Relaxed structures from a DFT study of the etch step *OH + *OH → *O + H2O(g) (H2O forming from OH and a neighbouring OH; once the site has reacted with 2 HF) on bare monoclinic ZrO2(001)

They can include metastable forms, forms that only their symmetry keeps from distorting, and reference structures, such as a clean host or a free molecule. Many lattices were held, and may come from another functional. Learned potentials proposed many of the starting structures, and made any amorphous part.

A slab (2 F, 2 H, 64 O and 32 Zr atoms), relaxed in r2SCAN+rVV10 with the first 24 atoms held:
100
Lattice="10.2553 0 0 0 10.4642 0 0 0 22.5" pbc="T T F"
O 4.068 3.734 6
O 9.196 3.734 6
O 4.068 8.966 6
O 9.196 8.966 6
O 1.314 1.067 6.239
O 6.441 1.067 6.239
O 1.314 6.299 6.239
O 6.441 6.299 6.239
Zr 2.827 5.001 6.897
Zr 7.954 5.001 6.897
Zr 2.827 10.233 6.897
Zr 7.954 10.233 6.897
Zr 0.121 2.426 7.085
Zr 5.249 2.426 7.085
Zr 0.121 7.658 7.085
Zr 5.249 7.658 7.085
O 1.55 3.726 7.686
O 6.678 3.726 7.686
O 1.55 8.959 7.686
O 6.678 8.959 7.686
O 3.697 1.302 7.989
O 8.825 1.302 7.989
O 3.697 6.534 7.989
O 8.825 6.534 7.989
O 3.957 3.997 8.584
O 9.083 3.994 8.618
O 3.954 9.218 8.591
O 9.084 9.232 8.612
O 0.929 1.577 8.976
O 6.055 1.594 8.964
O 0.924 6.811 8.984
O 6.046 6.832 8.985
Zr 2.502 2.837 9.489
Zr 7.622 2.841 9.51
Zr 2.495 8.069 9.499
Zr 7.627 8.069 9.504
Zr 4.828 0.217 9.792
Zr 9.92 0.249 9.822
Zr 4.805 5.463 9.813
Zr 9.931 5.467 9.832
O 6.396 4.23 10.314
O 6.384 9.421 10.33
O 1.207 4.156 10.358
O 1.207 9.406 10.355
O 3.267 1.296 10.727
O 8.388 1.328 10.732
O 3.237 6.541 10.749
O 8.386 6.559 10.75
O 3.629 3.872 11.144
O 3.605 9.095 11.184
O 8.752 9.132 11.245
O 8.766 3.918 11.265
O 5.669 1.029 11.601
O 0.523 1.089 11.687
O 0.509 6.291 11.696
O 5.603 6.251 11.69
Zr 2.106 4.983 12.143
Zr 2.101 10.229 12.113
Zr 7.218 5.032 12.163
Zr 7.217 10.253 12.163
Zr 4.424 2.387 12.425
Zr 9.585 2.481 12.534
Zr 4.321 7.602 12.519
Zr 9.535 7.665 12.512
O 6.024 3.593 12.902
O 5.867 8.929 12.97
O 0.844 3.755 13.14
O 0.761 8.999 13.078
O 2.87 1.277 13.355
O 8.06 1.355 13.365
O 2.859 6.407 13.426
O 7.964 6.612 13.377
O 3.38 3.841 13.734
O 3.158 9.17 13.811
O 8.232 9.282 13.935
O 8.274 4.072 14.025
O 5.308 1.499 14.25
O 5.17 6.825 14.387
O 0.161 1.695 14.461
O 0.119 6.886 14.459
Zr 1.954 2.613 14.779
Zr 6.726 2.819 14.826
Zr 6.668 8.119 14.823
Zr 1.518 8.333 14.971
Zr 4.093 0.083 15.095
Zr 9.056 0.366 15.084
Zr 3.949 5.324 15.073
Zr 8.93 5.709 15.151
O 5.534 4.226 15.638
O 0.183 9.516 15.777
O 5.663 9.496 15.787
O 2.993 1.48 15.971
O 7.812 1.581 16.009
O 2.298 4.274 16.004
O 2.766 6.856 16.089
O 7.725 6.912 16.05
F 2.827 9.342 16.345
H 1.594 4.687 16.526
F 9.943 4.652 16.48
H 3.192 7.411 16.756

A slab (2 F, 2 H, 64 O and 32 Zr atoms), relaxed in r2SCAN+rVV10 with the first 24 atoms held:
100
Lattice="10.2553 0 0 0 10.4642 0 0 0 25" pbc="T T F"
O 4.068 3.734 6
O 9.196 3.734 6
O 4.068 8.966 6
O 9.196 8.966 6
O 1.314 1.067 6.239
O 6.441 1.067 6.239
O 1.314 6.299 6.239
O 6.441 6.299 6.239
Zr 2.827 5.001 6.896
Zr 7.954 5.001 6.896
Zr 2.827 10.233 6.896
Zr 7.954 10.233 6.896
Zr 0.121 2.426 7.085
Zr 5.249 2.426 7.085
Zr 0.121 7.658 7.085
Zr 5.249 7.658 7.085
O 1.55 3.726 7.686
O 6.678 3.726 7.686
O 1.55 8.959 7.686
O 6.678 8.959 7.686
O 3.697 1.302 7.989
O 8.825 1.302 7.989
O 3.697 6.534 7.989
O 8.825 6.534 7.989
O 3.961 3.998 8.582
O 9.084 3.992 8.603
O 3.956 9.215 8.599
O 9.076 9.234 8.617
O 0.925 1.583 8.976
O 6.064 1.575 8.951
O 0.927 6.813 8.985
O 6.053 6.819 8.982
Zr 2.511 2.828 9.484
Zr 7.627 2.833 9.499
Zr 2.495 8.069 9.501
Zr 7.617 8.074 9.509
Zr 4.829 0.219 9.794
Zr 9.921 0.252 9.823
Zr 4.804 5.463 9.821
Zr 9.94 5.455 9.823
O 6.37 4.194 10.333
O 1.22 9.424 10.336
O 1.216 4.148 10.358
O 6.351 9.385 10.372
O 3.286 1.301 10.702
O 8.385 1.317 10.723
O 3.236 6.542 10.761
O 8.379 6.55 10.759
O 3.643 3.888 11.139
O 8.779 3.901 11.207
O 3.591 9.093 11.217
O 8.722 9.118 11.247
O 5.707 1.059 11.585
O 0.533 1.083 11.692
O 0.487 6.249 11.686
O 5.609 6.272 11.692
Zr 2.103 4.973 12.143
Zr 2.078 10.222 12.115
Zr 7.245 5.019 12.15
Zr 7.217 10.255 12.177
Zr 4.504 2.445 12.411
Zr 9.595 2.512 12.53
Zr 4.318 7.594 12.536
Zr 9.462 7.598 12.504
O 6.071 3.63 12.977
O 0.729 8.944 13.002
O 0.914 3.689 13.14
O 5.764 9.049 13.078
O 2.983 1.267 13.296
O 8.143 1.308 13.353
O 2.809 6.434 13.447
O 7.885 6.571 13.425
O 3.401 3.843 13.713
O 8.397 4.032 13.869
O 3.104 9.139 13.897
O 8.222 9.22 13.937
O 5.419 1.543 14.256
O 0.034 6.819 14.348
O 5.159 6.791 14.374
O 0.227 1.675 14.493
Zr 2.041 2.512 14.761
Zr 1.46 8.144 14.834
Zr 4.269 0.077 14.926
Zr 6.886 2.876 14.915
Zr 6.645 8.08 14.856
Zr 9.142 0.275 15.043
Zr 3.944 5.286 15.089
Zr 8.865 5.622 15.265
O 5.421 4.141 15.62
O 0.351 9.434 15.759
O 2.963 1.17 15.911
O 5.554 9.374 15.871
O 7.825 1.346 15.959
O 2.312 4.174 16.021
O 2.782 6.965 16.099
O 7.742 6.966 16.082
F 7.973 4.062 16.349
H 1.523 4.64 16.389
F 0.095 5.327 16.575
H 2.611 6.927 17.047

A slab (2 F, 2 H, 64 O and 32 Zr atoms), relaxed in r2SCAN+rVV10 with the first 24 atoms held:
100
Lattice="10.2553 0 0 0 10.4642 0 0 0 25" pbc="T T F"
O 4.068 3.734 6
O 9.196 3.734 6
O 4.068 8.966 6
O 9.196 8.966 6
O 1.314 1.067 6.239
O 6.441 1.067 6.239
O 1.314 6.299 6.239
O 6.441 6.299 6.239
Zr 2.827 5.001 6.896
Zr 7.954 5.001 6.896
Zr 2.827 10.233 6.896
Zr 7.954 10.233 6.896
Zr 0.121 2.426 7.085
Zr 5.249 2.426 7.085
Zr 0.121 7.658 7.085
Zr 5.249 7.658 7.085
O 1.55 3.726 7.686
O 6.678 3.726 7.686
O 1.55 8.959 7.686
O 6.678 8.959 7.686
O 3.697 1.302 7.989
O 8.825 1.302 7.989
O 3.697 6.534 7.989
O 8.825 6.534 7.989
O 3.958 3.997 8.584
O 9.085 3.994 8.617
O 3.956 9.216 8.589
O 9.085 9.232 8.61
O 0.929 1.577 8.977
O 6.057 1.591 8.963
O 0.925 6.81 8.986
O 6.046 6.83 8.986
Zr 2.505 2.834 9.487
Zr 7.626 2.836 9.505
Zr 2.499 8.065 9.496
Zr 7.631 8.065 9.5
Zr 4.833 0.212 9.791
Zr 9.922 0.246 9.825
Zr 4.808 5.46 9.817
Zr 9.935 5.463 9.836
O 6.399 4.226 10.31
O 6.388 9.415 10.328
O 1.211 4.153 10.36
O 1.212 9.404 10.353
O 3.271 1.292 10.725
O 8.388 1.322 10.731
O 8.387 6.553 10.75
O 3.238 6.537 10.753
O 3.632 3.867 11.145
O 3.611 9.088 11.183
O 8.756 9.124 11.244
O 8.772 3.91 11.261
O 5.672 1.018 11.601
O 0.525 1.081 11.69
O 5.605 6.241 11.693
O 0.509 6.281 11.701
Zr 2.108 4.975 12.147
Zr 2.105 10.221 12.11
Zr 7.224 5.024 12.157
Zr 7.22 10.242 12.162
Zr 4.428 2.381 12.423
Zr 9.588 2.476 12.538
Zr 4.322 7.593 12.522
Zr 9.536 7.659 12.515
O 6.034 3.58 12.898
O 5.875 8.915 12.971
O 0.85 3.744 13.144
O 0.771 8.987 13.077
O 2.878 1.266 13.351
O 8.067 1.338 13.364
O 2.86 6.399 13.432
O 7.97 6.596 13.378
O 3.387 3.83 13.734
O 3.168 9.158 13.81
O 8.243 9.261 13.932
O 8.29 4.052 14.016
O 5.318 1.486 14.247
O 5.175 6.812 14.389
O 0.169 1.679 14.462
O 0.127 6.874 14.46
Zr 1.963 2.592 14.779
Zr 6.739 2.801 14.82
Zr 6.68 8.095 14.822
Zr 1.533 8.315 14.97
Zr 4.111 0.064 15.094
Zr 9.067 0.346 15.081
Zr 3.958 5.306 15.077
Zr 8.945 5.687 15.148
O 5.545 4.209 15.634
O 0.196 9.499 15.776
O 5.681 9.48 15.785
O 3.004 1.458 15.968
O 7.822 1.562 16.005
O 2.31 4.252 16.008
O 7.737 6.887 16.048
O 2.771 6.836 16.096
F 2.844 9.323 16.343
F 9.952 4.625 16.478
H 1.607 4.665 16.531
H 3.195 7.391 16.764

A slab (2 F, 2 H, 64 O and 32 Zr atoms), relaxed in r2SCAN+rVV10 with the first 24 atoms held:
100
Lattice="10.2553 0 0 0 10.4642 0 0 0 25" pbc="T T F"
O 4.068 3.734 6
O 9.196 3.734 6
O 4.068 8.966 6
O 9.196 8.966 6
O 1.314 1.067 6.239
O 6.441 1.067 6.239
O 1.314 6.299 6.239
O 6.441 6.299 6.239
Zr 2.827 5.001 6.896
Zr 7.954 5.001 6.896
Zr 2.827 10.233 6.896
Zr 7.954 10.233 6.896
Zr 0.121 2.426 7.085
Zr 5.249 2.426 7.085
Zr 0.121 7.658 7.085
Zr 5.249 7.658 7.085
O 1.55 3.726 7.686
O 6.678 3.726 7.686
O 1.55 8.959 7.686
O 6.678 8.959 7.686
O 3.697 1.302 7.989
O 8.825 1.302 7.989
O 3.697 6.534 7.989
O 8.825 6.534 7.989
O 3.955 4.001 8.584
O 9.092 3.993 8.616
O 3.959 9.209 8.58
O 9.088 9.232 8.601
O 0.923 1.591 8.976
O 6.057 1.587 8.958
O 0.927 6.808 8.995
O 6.042 6.826 8.996
Zr 2.499 2.845 9.49
Zr 7.635 2.823 9.5
Zr 2.5 8.072 9.501
Zr 7.636 8.058 9.487
Zr 4.842 0.199 9.781
Zr 9.917 0.253 9.816
Zr 4.803 5.455 9.83
Zr 9.947 5.45 9.845
O 6.4 4.218 10.302
O 1.224 9.429 10.333
O 6.386 9.396 10.326
O 1.218 4.155 10.399
O 3.272 1.287 10.713
O 8.36 1.286 10.704
O 3.227 6.537 10.791
O 8.387 6.546 10.755
O 3.634 3.871 11.132
O 8.789 3.892 11.249
O 3.62 9.085 11.167
O 8.747 9.108 11.219
O 5.673 0.995 11.591
O 0.53 1.113 11.676
O 5.577 6.203 11.726
O 0.502 6.28 11.716
Zr 7.218 4.978 12.148
Zr 7.223 10.236 12.148
Zr 2.13 10.274 12.075
Zr 2.142 5.02 12.185
Zr 4.424 2.374 12.396
Zr 9.464 7.627 12.483
Zr 9.659 2.524 12.578
Zr 4.316 7.591 12.551
O 6.067 3.523 12.89
O 5.867 8.91 12.983
O 0.719 9.011 13.008
O 0.908 3.789 13.2
O 2.89 1.306 13.338
O 8.128 1.318 13.342
O 7.933 6.553 13.377
O 2.79 6.482 13.547
O 3.478 3.837 13.679
O 3.137 9.205 13.73
O 8.259 9.227 13.912
O 8.335 4 13.955
O 5.346 1.419 14.232
O 0.09 6.843 14.441
O 5.154 6.82 14.416
O 0.212 1.731 14.486
Zr 6.856 2.663 14.767
Zr 6.677 8.085 14.84
Zr 1.477 8.287 14.764
Zr 2.041 2.708 14.869
Zr 9.169 0.317 15.028
Zr 4.12 0.037 15.051
Zr 4.161 5.12 15.148
Zr 8.919 5.633 15.145
O 5.758 4.08 15.652
O 0.291 9.474 15.733
O 5.653 9.447 15.808
O 2.951 1.299 15.972
O 7.883 1.428 15.989
O 2.547 4.271 15.987
O 7.738 6.866 16.046
F 2.952 8.73 16.202
F 9.794 4.449 16.418
H 3.72 7.409 16.873
O 3.885 6.443 16.963
H 3.227 6.071 17.566

A slab (2 F, 63 O and 32 Zr atoms), relaxed in r2SCAN+rVV10 with the first 24 atoms held:
97
Lattice="10.2553 0 0 0 10.4642 0 0 0 25" pbc="T T F"
O 4.068 3.734 6
O 9.196 3.734 6
O 4.068 8.966 6
O 9.196 8.966 6
O 1.314 1.067 6.239
O 6.441 1.067 6.239
O 1.314 6.299 6.239
O 6.441 6.299 6.239
Zr 2.827 5.001 6.896
Zr 7.954 5.001 6.896
Zr 2.827 10.233 6.896
Zr 7.954 10.233 6.896
Zr 0.121 2.426 7.085
Zr 5.249 2.426 7.085
Zr 0.121 7.658 7.085
Zr 5.249 7.658 7.085
O 1.55 3.726 7.686
O 6.678 3.726 7.686
O 1.55 8.959 7.686
O 6.678 8.959 7.686
O 3.697 1.302 7.989
O 8.825 1.302 7.989
O 3.697 6.534 7.989
O 8.825 6.534 7.989
O 3.951 3.999 8.59
O 9.075 3.995 8.626
O 3.963 9.218 8.579
O 9.086 9.227 8.6
O 6.061 1.581 8.95
O 0.929 1.589 8.969
O 0.93 6.8 8.979
O 6.054 6.806 8.99
Zr 7.629 2.814 9.513
Zr 2.49 2.851 9.499
Zr 2.5 8.071 9.488
Zr 7.629 8.064 9.491
Zr 4.836 0.216 9.785
Zr 9.926 0.249 9.809
Zr 4.805 5.448 9.832
Zr 9.931 5.466 9.84
O 1.225 9.419 10.327
O 6.389 9.421 10.324
O 1.187 4.149 10.407
O 6.339 4.136 10.388
O 3.28 1.303 10.708
O 8.37 1.279 10.693
O 3.241 6.539 10.758
O 8.371 6.551 10.753
O 3.616 3.886 11.152
O 3.633 9.093 11.152
O 8.76 9.119 11.216
O 8.743 3.889 11.267
O 5.701 1.059 11.613
O 0.546 1.122 11.664
O 5.598 6.236 11.703
O 0.51 6.33 11.669
Zr 7.235 10.245 12.142
Zr 2.138 10.269 12.076
Zr 7.185 4.971 12.173
Zr 2.124 5.055 12.164
Zr 4.397 2.38 12.441
Zr 4.324 7.617 12.522
Zr 9.488 7.653 12.486
Zr 9.685 2.532 12.584
O 5.93 8.864 12.953
O 0.741 9.021 13.036
O 5.826 3.812 13.165
O 0.815 3.915 13.222
O 2.969 1.218 13.312
O 8.127 1.327 13.335
O 2.797 6.538 13.45
O 7.995 6.505 13.375
O 3.297 3.792 13.681
O 3.176 9.201 13.721
O 8.281 9.219 13.904
O 8.306 3.963 13.956
O 5.328 1.494 14.28
O 0.248 1.755 14.436
O 0.122 6.838 14.417
O 5.183 6.8 14.446
Zr 6.926 2.583 14.845
Zr 1.572 8.253 14.764
Zr 4.5 4.93 14.933
Zr 6.658 8.153 14.857
Zr 9.279 0.285 14.987
Zr 3.96 0.18 15.069
Zr 1.856 3.116 15.061
Zr 8.958 5.623 15.065
O 0.34 9.434 15.713
O 5.606 9.555 15.688
O 2.84 1.603 15.91
O 5.991 4.016 15.854
F 0.102 4.268 15.918
O 8.002 1.364 16.011
O 2.894 4.609 15.998
O 7.8 6.851 15.995
F 2.939 8.969 16.174

A slab (2 F, 63 O and 32 Zr atoms), relaxed in r2SCAN+rVV10 with the first 24 atoms held:
97
Lattice="10.2553 0 0 0 10.4642 0 0 0 25" pbc="T T F"
O 4.068 3.734 6
O 9.196 3.734 6
O 4.068 8.966 6
O 9.196 8.966 6
O 1.314 1.067 6.239
O 6.441 1.067 6.239
O 1.314 6.299 6.239
O 6.441 6.299 6.239
Zr 2.827 5.001 6.896
Zr 7.954 5.001 6.896
Zr 2.827 10.233 6.896
Zr 7.954 10.233 6.896
Zr 0.121 2.426 7.085
Zr 5.249 2.426 7.085
Zr 0.121 7.658 7.085
Zr 5.249 7.658 7.085
O 1.55 3.726 7.686
O 6.678 3.726 7.686
O 1.55 8.959 7.686
O 6.678 8.959 7.686
O 3.697 1.302 7.989
O 8.825 1.302 7.989
O 3.697 6.534 7.989
O 8.825 6.534 7.989
O 3.952 3.99 8.61
O 9.081 3.996 8.614
O 3.954 9.226 8.597
O 9.084 9.225 8.609
O 0.929 1.583 8.979
O 6.051 1.593 8.974
O 0.924 6.819 8.973
O 6.055 6.82 8.972
Zr 2.491 2.843 9.511
Zr 7.62 2.84 9.501
Zr 2.495 8.073 9.494
Zr 7.625 8.07 9.504
Zr 4.808 0.233 9.808
Zr 9.932 0.236 9.821
Zr 4.81 5.466 9.808
Zr 9.93 5.476 9.82
O 1.225 4.19 10.339
O 6.366 4.19 10.336
O 6.376 9.433 10.323
O 1.217 9.401 10.359
O 8.387 1.33 10.735
O 3.269 6.56 10.72
O 8.391 6.563 10.741
O 3.256 1.315 10.752
O 3.608 3.881 11.24
O 3.616 9.126 11.195
O 8.762 9.135 11.239
O 8.737 3.901 11.251
O 5.649 6.268 11.65
O 0.504 1.043 11.67
O 5.632 1.032 11.655
O 0.525 6.297 11.664
Zr 2.074 4.994 12.167
Zr 7.194 4.994 12.161
Zr 2.089 10.223 12.152
Zr 7.215 10.236 12.157
Zr 4.388 2.377 12.501
Zr 9.514 2.409 12.496
Zr 4.377 7.632 12.46
Zr 9.572 7.673 12.507
O 5.942 3.641 12.991
O 0.799 3.684 13.033
O 5.963 8.871 12.967
O 0.845 8.921 13.079
O 2.945 6.458 13.344
O 2.804 1.305 13.403
O 8.017 1.28 13.374
O 8.07 6.5 13.379
O 3.199 3.917 13.947
O 3.233 9.189 13.857
O 8.303 9.192 13.928
O 8.289 3.968 14.01
O 5.249 1.516 14.327
O 0.149 1.556 14.349
O 5.298 6.798 14.314
O 0.2 6.804 14.387
Zr 1.768 2.657 14.796
Zr 6.756 8.08 14.844
Zr 6.706 2.804 14.896
Zr 9.08 5.583 15.037
Zr 1.67 8.168 15.025
Zr 9.103 0.262 15.098
Zr 4.035 5.468 15.061
Zr 4.034 0.114 15.183
F 0.421 4.154 15.726
O 5.548 4.188 15.737
O 0.239 9.4 15.749
O 5.691 9.481 15.716
O 7.881 1.549 16.009
O 2.872 1.605 15.998
O 2.694 6.572 15.952
O 7.886 6.769 15.989
F 2.877 9.304 16.389

A slab (2 F, 63 O and 32 Zr atoms), relaxed in r2SCAN+rVV10 with the first 24 atoms held:
97
Lattice="10.2553 0 0 0 10.4642 0 0 0 25" pbc="T T F"
O 4.068 3.734 6
O 9.196 3.734 6
O 4.068 8.966 6
O 9.196 8.966 6
O 1.314 1.067 6.239
O 6.441 1.067 6.239
O 1.314 6.299 6.239
O 6.441 6.299 6.239
Zr 2.827 5.001 6.896
Zr 7.954 5.001 6.896
Zr 2.827 10.233 6.896
Zr 7.954 10.233 6.896
Zr 0.121 2.426 7.085
Zr 5.249 2.426 7.085
Zr 0.121 7.658 7.085
Zr 5.249 7.658 7.085
O 1.55 3.726 7.686
O 6.678 3.726 7.686
O 1.55 8.959 7.686
O 6.678 8.959 7.686
O 3.697 1.302 7.989
O 8.825 1.302 7.989
O 3.697 6.534 7.989
O 8.825 6.534 7.989
O 3.96 3.993 8.592
O 9.091 3.997 8.568
O 3.952 9.232 8.616
O 9.082 9.22 8.608
O 0.928 1.58 8.967
O 6.047 1.583 8.982
O 0.923 6.824 8.981
O 6.051 6.818 8.99
Zr 2.51 2.824 9.489
Zr 7.643 2.823 9.475
Zr 2.491 8.073 9.506
Zr 7.622 8.073 9.51
Zr 4.805 0.239 9.832
Zr 9.947 0.224 9.815
Zr 4.807 5.456 9.821
Zr 9.924 5.464 9.805
O 1.242 4.192 10.311
O 6.352 4.158 10.34
O 1.239 9.407 10.361
O 6.354 9.419 10.35
O 3.255 1.303 10.735
O 8.392 1.298 10.712
O 3.246 6.549 10.754
O 8.358 6.535 10.762
O 8.779 3.879 11.108
O 3.647 3.887 11.175
O 3.606 9.108 11.246
O 8.724 9.089 11.231
O 0.548 1.045 11.631
O 5.647 1.053 11.706
O 5.601 6.25 11.7
O 0.475 6.262 11.68
Zr 2.098 4.996 12.103
Zr 7.244 4.964 12.118
Zr 7.223 10.223 12.151
Zr 2.09 10.258 12.167
Zr 9.603 2.473 12.438
Zr 4.465 2.494 12.517
Zr 4.366 7.626 12.505
Zr 9.453 7.584 12.548
O 0.949 3.621 12.976
O 5.859 8.927 13.016
O 0.676 9.001 13.031
O 6.018 3.696 13.086
O 8.116 1.28 13.323
O 2.932 1.369 13.379
O 7.873 6.469 13.438
O 2.76 6.56 13.41
O 8.513 3.916 13.668
O 3.266 4.028 13.809
O 3.094 9.24 13.931
O 8.234 9.178 13.911
O 0.255 1.615 14.337
O 0.003 6.81 14.382
O 5.307 1.702 14.459
O 5.165 6.768 14.46
Zr 7.127 2.661 14.784
Zr 1.858 2.764 14.851
Zr 1.437 8.143 14.86
Zr 6.649 8.123 14.909
Zr 9.289 0.174 14.982
Zr 4.078 0.244 15.05
Zr 3.624 5.686 15.1
Zr 8.753 5.47 15.165
F 0.288 4.206 15.603
O 5.478 9.462 15.793
O 7.312 4.249 15.905
O 0.387 9.454 15.852
O 8.024 1.268 15.955
O 2.734 1.35 15.97
O 2.576 6.979 16.045
O 7.856 7.031 16.026
F 2.912 4.108 16.278

A slab (2 F, 63 O and 32 Zr atoms), relaxed in r2SCAN+rVV10 with the first 24 atoms held:
97
Lattice="10.2553 0 0 0 10.4642 0 0 0 25" pbc="T T F"
O 4.068 3.734 6
O 9.196 3.734 6
O 4.068 8.966 6
O 9.196 8.966 6
O 1.314 1.067 6.239
O 6.441 1.067 6.239
O 1.314 6.299 6.239
O 6.441 6.299 6.239
Zr 2.827 5.001 6.896
Zr 7.954 5.001 6.896
Zr 2.827 10.233 6.896
Zr 7.954 10.233 6.896
Zr 0.121 2.426 7.085
Zr 5.249 2.426 7.085
Zr 0.121 7.658 7.085
Zr 5.249 7.658 7.085
O 1.55 3.726 7.686
O 6.678 3.726 7.686
O 1.55 8.959 7.686
O 6.678 8.959 7.686
O 3.697 1.302 7.989
O 8.825 1.302 7.989
O 3.697 6.534 7.989
O 8.825 6.534 7.989
O 3.953 3.998 8.589
O 9.077 3.994 8.625
O 3.964 9.217 8.579
O 9.087 9.227 8.6
O 0.93 1.586 8.969
O 6.063 1.579 8.95
O 0.93 6.798 8.979
O 6.054 6.805 8.991
Zr 2.494 2.847 9.497
Zr 7.633 2.811 9.512
Zr 2.504 8.067 9.487
Zr 7.631 8.061 9.49
Zr 4.84 0.212 9.786
Zr 9.929 0.246 9.81
Zr 4.807 5.445 9.833
Zr 9.933 5.463 9.839
O 1.226 9.413 10.325
O 6.391 9.418 10.324
O 1.188 4.143 10.403
O 6.343 4.134 10.384
O 3.281 1.297 10.708
O 8.373 1.277 10.696
O 3.241 6.532 10.757
O 8.374 6.548 10.753
O 3.617 3.878 11.151
O 3.635 9.086 11.152
O 8.761 9.114 11.216
O 8.746 3.883 11.266
O 5.704 1.053 11.613
O 0.547 1.112 11.666
O 5.599 6.229 11.704
O 0.512 6.321 11.671
Zr 7.237 10.238 12.144
Zr 2.138 10.257 12.077
Zr 2.123 5.04 12.162
Zr 7.185 4.963 12.173
Zr 4.395 2.369 12.441
Zr 4.325 7.61 12.524
Zr 9.488 7.644 12.484
Zr 9.681 2.521 12.582
O 5.932 8.858 12.952
O 0.743 9.008 13.034
O 5.825 3.8 13.156
O 0.812 3.902 13.22
O 2.968 1.202 13.313
O 8.124 1.32 13.339
O 7.996 6.498 13.374
O 2.81 6.512 13.454
O 3.293 3.775 13.681
O 3.176 9.186 13.722
O 8.284 9.213 13.905
O 8.301 3.956 13.954
O 5.324 1.485 14.28
O 0.244 1.745 14.438
O 0.125 6.828 14.418
O 5.186 6.799 14.446
Zr 6.915 2.584 14.845
Zr 1.568 8.247 14.768
Zr 4.482 4.934 14.924
Zr 6.661 8.147 14.857
Zr 9.271 0.284 14.993
Zr 3.959 0.169 15.069
Zr 1.85 3.103 15.062
Zr 8.957 5.614 15.064
O 0.339 9.43 15.711
O 5.606 9.548 15.688
O 5.976 4.019 15.844
O 2.838 1.593 15.911
F 0.096 4.254 15.917
O 7.993 1.366 16.013
O 2.882 4.605 15.994
O 7.804 6.846 15.995
F 2.937 8.961 16.176
